DFT results

* Sr16Y7Bi8MnO48 [P-1]: r2SCANh crystal density 6.46 g/cm³, decomposition energy (negative if stable) 17 meV/atom